DFT results

Calculations on a Sc4CN(010) slab (C2/m) (film thickness 9.7 Å) with HSE06 yield a DOS near EF (about ±0.2 eV) of 0.485 states/eV per atom.